First-principles data

According to r2SCAN+DMFT at 600 K with a fixed double counting, paramagnetic, ScFe6Ga6 (Immm) (double counting: fixed, bands: r2scan, kelvin: 600) has a paramagnetic DMFT band gap of 0.0 eV, a largest long-lived local moment along one axis in paramagnetic DMFT of 1.48 μ_B and a highest DMFT-calculated instantaneous local moment along the quantization axis of 2.17 μ_B.
According to r2SCAN+DMFT at 600 K with a fixed double counting, paramagnetic, rhombohedral Ni3Mo8N12 (R-3, #148) has a paramagnetic DMFT band gap of 0.0 eV and a highest DMFT-calculated instantaneous local moment along the quantization axis of 1.67 μ_B.
At the r2SCAN+DMFT at 600 K with a fixed double counting, paramagnetic level, YFe2C2 (Fddd) (double counting: fixed, bands: r2scan, kelvin: 600) shows a paramagnetic DMFT band gap of 0.0 eV, a DMFT mass enhancement of 1.22, a DMFT electronic specific heat coefficient per formula unit of 8.3 mJ/(mol K²), a largest long-lived local moment along one axis in paramagnetic DMFT of 0.15 μ_B and a highest DMFT-calculated instantaneous local moment along the quantization axis of 1.70 μ_B.
According to PBEsol+DMFT at 600 K with J = 0.1 eV and a fixed double counting, paramagnetic, rhombohedral KNbTe2 (R-3m, #166) (j: 0.1, double counting: fixed, bands: pbesol, kelvin: 600) has a paramagnetic DMFT band gap of 0.0 eV, a DMFT mass enhancement of 1.27, a DMFT electronic specific heat coefficient per formula unit of 6.8 mJ/(mol K²), a largest long-lived local moment along one axis in paramagnetic DMFT of 0.32 μ_B and a highest DMFT-calculated instantaneous local moment along the quantization axis of 1.68 μ_B.